## (110) NiAl with 1.1 Cl nm⁻² on its terrace, etch step *Al + *Cl → AlCl(g) (the Al is an adatom, and takes Cl from the terrace), 0.92 nm² supercell
r2SCAN+rVV10 results
Al-Cl distance at the transition state (a bond that the reaction forms): 2.98 Å
Al-Cl distance at the transition state (a bond that the reaction breaks): 3.30 Å
Ni-Cl distance at the transition state (a bond that the reaction breaks, shorter of two): 2.57 Å
Ni-Cl distance at the transition state (a bond that the reaction breaks, longer of two): 4.51 Å
lower bound on the transition state's imaginary frequency: 97 cm-1

## gas-phase dissociative ionization e⁻ + WCl5(NCMe) → WCl4(NCMe) + Cl⁺ + 2 e⁻, NCMe: acetonitrile
r2SCAN-D4//ωB97X-D3(BJ) results
remark: not checked against measurements
thermochemical threshold energy at 0 K: 15.80 eV

## amorphous Ga-Zn-O with Ga:Zn = 2:1, Ga atom (neighbours O at 1.84, 1.85, 1.88 and 1.94 Å; nearest metal Ga at 2.75 Å; 2.06 Å from the defect) at an O vacancy (charge +1; the missing O was bonded to 3 Ga; nearest metals Ga at 1.9 Å, Ga at 2.1 Å, Ga at 2.4 Å, Ga at 2.8 Å and Zn at 3.1 Å)
r²SCAN results
remark: a learned potential made the glass; this form is never the stable one in HSE06
net s spin on the atom (in its PAW sphere): 0.008 electrons
net p spin on the atom (in its PAW sphere): 0.014 electrons
net d spin on the atom (in its PAW sphere): 0.010 electrons

## low-density a-InGaZnO4 model with ρ = 4.75 g·cm⁻³, O atom (bonded to 1 In, 1 Ga and 2 Zn at 1.94 to 2.18 Å), undefected host, quenched structure no. 8
LAK on r2SCAN geometries results
remark: such values missed their lab check; a learned potential made the glass
quadrupole coupling C_Q of ¹⁷O: -4.47 MHz

## C interstitial at the Σ5 (310)[001] symmetric tilt grain boundary in CsCl-type RhAl, most stable solute configuration, Γ = 1/0.84 atoms/nm²
r²SCAN results
shortest C-Al distance from the solute: 2.16 Å
shortest C-Rh distance from the solute: 2.26 Å
Bader charge of the C solute: -2.44 e
Voronoi volume of the C solute: 9.6 Å³

## the gas-phase dissociation WSF2⁺ → WSF⁺ + F
ωB97M-V//ωB97X-D3(BJ) results
remark: not checked against measurements
dissociation energy at 0 K: 5.77 eV

## gaseous IrS, name: iridium monosulfide
binary-encounter-Bethe (BEB) theory on Hartree-Fock orbitals with an ωB97M-V threshold results
remark: not checked against measurements; Hartree-Fock's electronic state may differ from DFT's
total electron-impact ionization cross section at 10 eV: 0.152 Å²
total electron-impact ionization cross section at 12 eV: 1.09 Å²
total electron-impact ionization cross section at 15 eV: 2.62 Å²
total electron-impact ionization cross section at 20 eV: 4.96 Å²
total electron-impact ionization cross section at 30 eV: 7.69 Å²
total electron-impact ionization cross section at 50 eV: 9.53 Å²

## gaseous CoCp(CO), name: carbonyl(cyclopentadienyl)cobalt
ωB97M-V//ωB97X-D3(BJ) results
remark: not checked against measurements; spin-contaminated
adiabatic electron affinity: 0.83 eV
anion vertical detachment energy: 1.35 eV